Calculated properties

[DFT (LDA)] L10 TiGa(211) surface: E_surf = 2.0 J/m2
[r²SCAN+rVV10] BaAg2GeS4 (I222), no spin: formation enthalpy = -0.9 eV/atom
[DFT-r2SCAN] monoclinic LaSb₃Se₆(102̄) surface (P2₁/m): E_surf = 0.1 J/m2
[DFT-r2SCAN] orthorhombic TiAsTe(011) surface (Immm): molecular H₂O adsorption energy (DFT, r2SCAN) = -0.45 eV
[DFT-r2SCAN] Cu2HgGeTe2S2 (Fmm2), neutral Cu vacancy: net magnetic moment of the vacancy supercell relative to the pristine supercell = 0.00 Bohr magnetons
[DFT-r2SCAN] triclinic YPd₇Au₄ (P1̄): theoretical density = 13.57 g/cm3, signed distance to the hull of all other phases (positive above) = 13 meV/atom, cohesive energy (E_coh) = 4.23 eV/atom, D(E_F) = 0.30 per eV per atom
[DFT-r2SCAN] monoclinic Fe₂AsS₃ (Pm): cell volume per atom = 14 Å^3/atom
[DFT-r2SCAN] orthorhombic MgZr₂S₄ (Cmmm): magnetic moment per atom = 0.0 Bohr magnetons per atom
[DFT-r2SCAN] monoclinic SnNb₁₆V₁₅O₈₀ (Cm): theoretical density = 3.26 g/cm3, signed distance to the hull of all other phases (positive above) = 27 meV/atom, cohesive energy (E_coh) = 6.26 eV/atom, D(E_F) = 0.15 per eV per atom
[DFT-r2SCAN] hexagonal Ca₂La₃Ge₃ (P6₃/mcm): bulk modulus K = 51 GPa
[the study of a defect (r²SCAN+rVV10, against HSE06's band edges)] Tl2Re3Se6 (C2/c), As on Se's site: defect formation energy E_f (E_F at midgap, most favorable chemical potentials) = 0.09 eV
[HSE06+D3] rhombohedral TaSe₇F₄₈ (R3̄): calculated E_g = 1.0 eV
[r²SCAN+rVV10] orthorhombic Mg₇Tl₅(312) surface (Cmmm): work function = 3.8 eV
[G0W0 from r²SCAN] orthorhombic NaPb₃Cl₇ (Cmcm): calculated fundamental band gap from G₀W₀ = 5.41 eV
[a learned potential, on slabs that it relaxed and DFT didn't] CeMgPd (P-62m): weighted surface energy ⟨γ⟩ from the Wulff construction (slabs optimised with an ML potential, not with DFT) = 1.134 J/m2, fractional contribution of the dominant facet family to the Wulff surface area, using MLFF-relaxed rather than DFT-relaxed slabs = 38 %, flatness of the Wulff construction from slabs optimized with a machine-learned interatomic potential and not with DFT = 1, Wulff shape elongation (MLIP-relaxed slabs, no DFT relaxation) = 1.04, sphericity of the equilibrium crystal shape from slabs relaxed with a machine-learning potential rather than DFT = 0.97
[DFT-r2SCAN] tetragonal VMo₄Ge₃ (I4/mcm): cell volume per atom = 15 Å^3/atom